Calculated properties

* zinc blende manganese telluride, biaxial ε<sub>∥</sub> = +1.5%, (111) plane: PBEsol+SOC N(E) within ~0.2 eV of E<sub>F</sub> 0.598 states/eV per atom, highest spin magnetic moment among all atomic sites 4.276 Bohr magnetons, max. abs. orbital moment on a single atom 0.029 Bohr magnetons; vs measured: unstrained MnTe (NiAs type, P63/mmc): ordered moment = 5 μB (for Mn)
* monoclinic Ga<sub>2</sub>Ni<sub>4</sub>La<sub>3</sub> (C2/m), biaxial ε<sub>∥</sub> = +0.8%, (100) plane: DFT-PBEsol N(E) within ~0.2 eV of E<sub>F</sub> 0.779 states/eV per atom, energy relative to the unstrained structure 0.630 meV atom⁻¹, direction-averaged in-plane stress σ<sub>ip</sub> (positive for tension) 0.817 GPa
* trigonal TaSnTiS<sub>6</sub> (P3m1): DFT (r2SCAN) N(E) within ~0.2 eV of E<sub>F</sub> 0.297 states/eV per atom
* LaAu2CdGa2 (P-3m1): mBEEF N(E) within ~0.2 eV of E<sub>F</sub> 0.473 states/eV per atom
* tetragonal Al<sub>4</sub>CuIr<sub>5</sub> (P4/mmm): DFT (LDA) N(E) within ~0.2 eV of E<sub>F</sub> 0.274 states/eV per atom
* monoclinic In<sub>4</sub>Al<sub>2</sub>Ba<sub>3</sub> (C2/m), pressure: 3 GPa: HISS N(E) within ~0.2 eV of E<sub>F</sub> 0.350 states/eV per atom
* RhNi2Cu2Al5 (P4mm), -0.5% biaxial strain in the (001) plane: DFT-PBEsol N(E) within ~0.2 eV of E<sub>F</sub> 0.345 states/eV per atom, energy relative to the unstrained structure 0.307 meV atom⁻¹, direction-averaged in-plane stress σ<sub>ip</sub> (positive for tension) -0.856 GPa
* VCo4Si5 (P3m1): DFT (r2SCAN) N(E) within ~0.2 eV of E<sub>F</sub> 0.498 states/eV per atom
* tetragonal PdBa<sub>2</sub>O<sub>2</sub>F<sub>2</sub> (I4/mmm): DFT-PBEsol N(E) within ~0.2 eV of E<sub>F</sub> 0.530 states/eV per atom
* Hf6CoSe2 (P-62m), +0.8% uniaxial strain along [1-100]: hybrid DFT (HSE06) N(E) within ~0.2 eV of E<sub>F</sub> 0.394 states/eV per atom, energy relative to the unstrained structure 0.607 meV atom⁻¹, uniaxial normal stress (compression negative) 1.349 GPa
* orthorhombic Al<sub>3</sub>Zn<sub>3</sub>Mn<sub>2</sub> (Pmmm): AM05 N(E) within ~0.2 eV of E<sub>F</sub> 0.346 states/eV per atom, spin polarization near E<sub>F</sub> -17.86 %, highest spin magnetic moment among all atomic sites 2.656 Bohr magnetons
* NbPd2Al (P63/mmc), on the lattice of HfPd2Al: DFT-PBEsol N(E) within ~0.2 eV of E<sub>F</sub> 0.751 states/eV per atom
* orthorhombic Al<sub>3</sub>Co<sub>5</sub> (Cmmm): DFT (LDA) N(E) within ~0.2 eV of E<sub>F</sub> 1.152 states/eV per atom, spin polarization near E<sub>F</sub> -51.08 %, highest spin magnetic moment among all atomic sites 1.574 Bohr magnetons
* tetragonal CoPbBaGe<sub>2</sub> (I4mm), with the lattice vectors of BaPbRhGe<sub>2</sub>: DFT-PBEsol N(E) within ~0.2 eV of E<sub>F</sub> 0.592 states/eV per atom
* hexagonal zirconium monoxide: DFT (r2SCAN) N(E) within ~0.2 eV of E<sub>F</sub> 0.029 states/eV per atom, arithmetic mean of the Voigt and Reuss shear moduli 126.7 GPa, VRH Young's modulus 316.6 GPa, elastic stiffness constant C<sub>11</sub> 360.4 GPa, elastic stiffness constant C<sub>12</sub> 110.2 GPa, elastic stiffness constant C<sub>13</sub> 145.2 GPa
* NbWCoCu (Pmm2): MS-B86bl N(E) within ~0.2 eV of E<sub>F</sub> 0.691 states/eV per atom, Fermi velocity averaged over the Fermi surface 3.665 10⁵ m/s
* tetragonal AlCoFe<sub>2</sub>C (P4/mmm), pressure: 6 GPa: DFT (LDA) N(E) within ~0.2 eV of E<sub>F</sub> 0.930 states/eV per atom, spin polarization near E<sub>F</sub> -6.64 %, highest spin magnetic moment among all atomic sites 0.133 Bohr magnetons
* cubic RuNbK<sub>2</sub>O<sub>6</sub> (Fm-3m): DFT-PBEsol N(E) within ~0.2 eV of E<sub>F</sub> 0.516 states/eV per atom, arithmetic mean of the Voigt and Reuss shear moduli 117.8 GPa, VRH Young's modulus 293.5 GPa, elastic stiffness constant C<sub>11</sub> 414.6 GPa, elastic stiffness constant C<sub>12</sub> 81.28 GPa, elastic stiffness constant C<sub>44</sub> 93.12 GPa
* tetragonal Cu<sub>4</sub>Co<sub>4</sub>Ru (I4/mmm): r²SCAN+rVV10 N(E) within ~0.2 eV of E<sub>F</sub> 0.731 states/eV per atom, spin polarization near E<sub>F</sub> -56.18 %, highest spin magnetic moment among all atomic sites 2.003 Bohr magnetons
* ZrHf4Co (P4/mmm), +2.4% uniaxial strain along [001], other dimensions held: DFT (LDA) N(E) within ~0.2 eV of E<sub>F</sub> 1.126 states/eV per atom
* trigonal Sn<sub>4</sub>WC<sub>5</sub> (P3m1): hybrid DFT (HSE06) N(E) within ~0.2 eV of E<sub>F</sub> 0.124 states/eV per atom
* rhombohedral V<sub>5</sub>C<sub>3</sub>P<sub>2</sub> (R-3m), with the lattice vectors of Ti<sub>5</sub>C<sub>3</sub>P<sub>2</sub>: vdW-DF-cx N(E) within ~0.2 eV of E<sub>F</sub> 0.737 states/eV per atom
* ZrNiAs (Cmcm), -0.8% biaxial strain in the (001) plane: rev-vdW-DF2 N(E) within ~0.2 eV of E<sub>F</sub> 0.816 states/eV per atom, energy relative to the unstrained structure 1.211 meV atom⁻¹, direction-averaged in-plane stress σ<sub>ip</sub> (positive for tension) -1.387 GPa
* tetragonal CrP (chromium phosphide) (I4<sub>1</sub>md): revTPSS N(E) within ~0.2 eV of E<sub>F</sub> 0.951 states/eV per atom, Fermi velocity averaged over the Fermi surface 2.311 10⁵ m/s